Calculated properties

Formula; Symmetry; System; Functional; Remark; Result
hydrolytic cleavage of the indium–nitrogen bond of the InN model compound InCl₂(H₂O)-NHIn(OH)₂(H₂O) by H₃O⁺ in aqueous acid; -; hydrolytic pathway, 1 M etchant, 3 added explicit waters; ωB97M-V/SMD//B3LYP-D4; "this method missed its lab check; includes the metal's uptake of water; the metal may hold too few waters; forms with a further bridge, which can be much lower, were left out"; "G(reactant complex) − G(separated reactants) at 25 °C -63.3 kJ/mol; relative free energy of the transition state with respect to the separated reactants, In-N scission and H transfer at 25 °C 6.3 kJ/mol; G(product complex) − G(separated reactants) at 25 °C -70.8 kJ/mol"
gas-phase dissociative electron attachment e⁻ + CoF(iPr-amd) → CoF + iPr-amd⁻; -; iPr-amd: N,N'-diisopropylacetamidinato; r2SCAN-D4//ωB97X-D3(BJ); "not checked against measurements; a ground state's spin is unsure"; thermochemical threshold at 0 K 2.22 eV
zinc-blende Si₀.₅Ge₀.₅; -; Pd_Si center, an ordered alloy, charge +1, spin 1/2, about C3v symmetry, nucleus: Si with 4 Ge at 2.40 Å, 10.02 Å from the atom with the most spin, mean of 3 alike; HSE06 hybrid DFT; "sensitive to the k-mesh; rough, as it's sensitive to the k-mesh; the isotropic part lacks core polarization"; "²⁹Si a_iso -2.85 MHz; anisotropic HF interaction constant b for ²⁹Si (defined by A∥ = a + 2b) -1.11 MHz"
bare GaN(101̄0) surface; -; ordered monolayer of the thiol C11H25NS (R-SH → RS* + H*, R = 11-aminoundecyl, H* on a surface anion); r2SCAN+rVV10 on rev-vdW-DF2 geometries; this kind of calculation missed its lab check; packing density with the lowest energy per molecule among 2.43, 3.04 and 4.06 4.06 molecules/nm²
monoclinic HfO2; P21/c; W on Hf's site next to interstitial O, charge +1, spin 1/2, about C1 symmetry, nucleus: Hf with 7 O at 2.05 to 2.27 Å, 3.05 Å from the atom with the most spin; HSE06 hybrid DFT; this charge is never the stable one; "atomic spin population (Voronoi partitioning) -0.009 electrons; integrated d spin density inside the atomic PAW sphere -0.008 electrons"
2H-Se₂W; P6₃/mmc; V_Se-O_Se, 2H polytype, at the measured lattice, charge -1, Cs but nearly C3v symmetry, local vibrational mode: the 3rd highest of 3; r2SCAN meta-GGA; -; "harm. freq. 478 cm^-1; harmonic vibrational frequency with ¹⁸O substituted for ¹⁶O at the defect O atom 452 cm^-1"
(110)-oriented aluminum with 4.4 × 10¹⁴ bromine atoms/cm² added to its bare surface; -; recoil ejection of AlBr from the surface, AlBr kicked as a unit along the outward surface normal, shared ligands included, bound by 7 Al-Al and 1 Br-Al bonds, Al 2.40 Å below the topmost atom, 0.90 nm² supercell, T = 0 K, one 2.917 eV recoil trajectory; r2SCAN molecular dynamics; -; AlBr displacement along the outward normal at t = 280.56 fs 3.52 Å
In-Ga-Zn oxide (amorphous, 1:1:4 metal atomic ratio); -; "O atom (neighbours Ga at 1.82 Å (which has 4 O), Zn at 1.90 Å (3 O), Zn at 1.95 Å (4 O); 3.13 Å from the defect) at an O vacancy (charge 0; the missing O was bonded to 3 Zn; nearest metals Zn at 1.6 Å, Zn at 1.7 Å, Zn at 2.1 Å, Zn at 3.0 Å and Zn at 3.0 Å)"; HSE06 ΔSCF on r2SCAN geometries; "not checked against measurements; a learned potential made the glass"; O 1s BE shift vs. mean O BE of the defect-free film -0.17 eV
In-Ga-Zn oxide (amorphous, 2:1:1 metal atomic ratio); -; Zn atom (bonded to 4 O at 1.93 to 2.02 Å), pristine, quenched model 8; r2SCAN with semicore states; "such values missed their lab check; a learned potential made the glass"; electric quadrupole interaction constant C_Q(⁶⁷Zn) 18.5 MHz
amorphous oxide of In and Zn in the atomic ratio 5:1; -; 102 O atoms, pristine, quenched model 5; LAK on r2SCAN geometries; "such values missed their lab check; a learned potential made the glass"; "overall mean magnitude of the ¹⁷O NMR quadrupolar coupling C_Q 2.72 MHz; average magnitude of C_Q(¹⁷O) for the 28 O atoms bonded to 3 metals 4.11 MHz; average magnitude of C_Q(¹⁷O) for the 73 O atoms bonded to 4 metals 2.21 MHz"
H in place of one Al atom 4.2 Å below the Al/Ru-terminated RuAl(110) surface; -; H sits at the side of the vacancy, whose formation is included; BEEF-vdW on rescaled rev-vdW-DF2 geometries; the same calculation in rev-vdW-DF2 missed its lab check on pure metals; substitution energy of H for Al, H from gaseous ½ H₂, Al returned to solid Al 4.06 eV
beta-Ga₂O₃; C2/m; V_O-Al_Ga, mean bond lengths 2.00 Å to the 6 O neighbours of the Ga site and 1.87 Å to the 3 Ga neighbours of the O site, net magnetization 1 μB at charge +1 and 0 μB at charge 0, metastable configuration of charge +1; HSE06 hybrid DFT; "one charge is never the lowest (negative U); the pair isn't bound at some charges; such values missed their lab check"; "E(q = +1, Req of q = 0) − E(q = +1, Req of q = +1) 1.26 eV; Huang–Rhys factor for lattice relaxation after the charge-state change 0 → +1, evaluated in charge state +1 42; 1D effective phonon energy ħΩ, charge +1, +1/0 CCD 25 meV; E(q = 0, Req of q = +1) − E(q = 0, Req of q = 0) 1.41 eV; Huang–Rhys factor for lattice relaxation after the charge-state change +1 → 0, evaluated in charge state 0 39; 1D effective phonon energy ħΩ, charge 0, +1/0 CCD 32 meV"
hexagonal MoTe₂; -; Be_Mo center; r2SCAN+rVV10 with HSE06 band edges; "not converged with the cell's size; a charge may not be stable; such peaks were too low in GaN"; luminescence band maximum for radiative capture of a hole by the defect with charge -1 0.50 eV
the reaction SiBr3CH3* → SiBr2CH3* + Br* on Si-terminated Mo5Si3(110); -; -; optB88-vdW//rev-vdW-DF2; "not checked against measurements; an adsorbed state has a lower form, perhaps behind a barrier"; ΔE_rxn (species adsorbed separately) -1.56 eV
adsorbed COOH on Ir(111) with preadsorbed CO at 3.9 per nm²; -; supercell area of 1.03 nm²; r2SCAN+rVV10//rev-vdW-DF2; the same calculation in rev-vdW-DF2 missed its lab check on clean surfaces; "ΔEf (vs. H₂O(g), CH₄(g), H₂(g)) 1.18 eV; shift in adsorption energy vs. the clean surface (positive if weaker) 0.14 eV"
gas-phase oxidative addition of CH₃OH to MoBr₄ to form MoH(CH₃O)Br₄; -; -; PW6B95-D3(BJ)//ωB97X-D3(BJ); the same calculation in ωB97M-V missed its lab check on transition metals' reaction enthalpies; heat of reaction ΔH at 298 K 102.7 kJ/mol
initially bare Ag(111), after adsorbing 1.2 H per nm²; -; reaction 1/2 H2(g) → H(surface), 0.86 nm² cell; rev-vdW-DF2//r2SCAN+rVV10; r2SCAN+rVV10 missed its lab check; avg. reaction energy, zero to current coverage 0.22 eV
bilayer of GaSe-type GaInS2 (S-Ga-In-S from the bottom) on ZrS2 in AbC AbbA stacking; -; stacking sequence read from the bottom up, capital letters denote anions, lattice-matched by strain; rev-vdW-DF2 with spin-orbit coupling; not checked against measurements; "vacuum-aligned VBM (upper-side vacuum as zero, at 0.17 of the Γ-to-K path) -6.671 eV; projected weight of the highest-energy valence band state on layer 1 from the bottom 18 %; projected weight of the highest-energy valence band state on layer 2 from the bottom 82 %; M-valley conduction band edge Ec relative to the vacuum level on the upper side -5.814 eV; contribution of layer 1 from the bottom to the conduction band minimum 98 %; contribution of layer 2 from the bottom to the conduction band minimum 2 %"
amorphous oxide of In and Ga in the atomic ratio 2:1; -; "O atom (bonded to 2 In and 1 Ga; 3.81 Å from the defect) at interstitial H (charge -1; as a hydroxyl; nearest metals In at 2.8 Å, In at 2.9 Å, Ga at 2.9 Å, In at 3.0 Å and In at 3.1 Å)"; r2SCAN meta-GGA; "not checked against measurements; a learned potential made the glass; metals trap two of the electrons, and in HSE06 such forms are almost never as stable as charge +1; includes a lasting rearrangement of the glass; without the cell's charged background, about 0.2 eV higher per unit of positive charge; with the core hole its sign may differ"; "O 1s binding energy shift in the initial-state approximation, relative to the O mean in the pristine film 0.62 eV; O 1s binding energy shift in the initial-state approximation, relative to the same atom without the defect 0.25 eV"
tetragonal rutile O₂Sn; -; In_Sn-Al_Sn, charge -1, spin 1/2, about Cs symmetry, nucleus: Al with 6 O at 1.86 to 2.06 Å, part of the defect, 2.06 Å from the atom with the most spin; r2SCAN on HSE06 geometries; -; "²⁷Al quadrupolar coupling constant -2.28 MHz; atomic spin population (Voronoi partitioning) -0.009 electrons"
gas-phase reaction Pt(Me-amd)2 + H2O → Pt(OH)(Me-amd) + HMe-amd; -; Me-amd: N,N'-dimethylacetamidinato; PBE0-D3(BJ); not checked against measurements; entropy of reaction, ΔS_rxn (T = 298 K, P = 1 bar) 50 J/(mol K)
bare Ta(110) slab; -; "C atom (in C4O4W; bonded to O and W, and to 3 Ta of the surface; C-O 1.43 Å, C-W 2.15 Å, C-surface Ta 2.21 to 2.45 Å) of the adsorbed product of the step W(CO)5* → W(CO)4* + CO* (earlier: W(CO)6 dissociates at its bond to CO), adsorbed at a surface density of 0.81 × 10¹⁴ per cm²"; r2SCAN ΔSCF on r2SCAN+rVV10 geometries; "its lab check passed, but had no case like this; the product may have lower forms"; EB(C 1s) (EF = 0, calibrated to one experimental line) 284.08 eV
reaction [Mn(C₆H₆O₇)(H₂O)₃] + H₂O ⇌ [Mn(C₆H₅O₇)(H₂O)₄]⁻ + H⁺ in aqueous solution; -; ligand, in any protonation state: citrate; r2SCAN-D4/SMD//B3LYP-D4 with 12 explicit outer waters; "the same calculation in ωB97M-V/SMD missed its lab check; the method's mean absolute error on like measurements is 2.6 log units"; acidity constant pK_a at 25 °C 1.2
silicon diffusion along the Σ=13 (510)[001] symmetric tilt boundary of body-centred cubic Mo; -; -; RPBE; "the same calculation in r2SCAN missed its lab check; may depend on the cell's width"; "activation enthalpy of diffusion in the [15̄0] direction, including any defect formation enthalpy 3.98 eV; activation energy difference relative to bulk diffusion, along the easiest direction -1.47 eV; segregation-corrected activation energy difference, Qgb + E_seg − Q_bulk (easiest direction) -2.46 eV"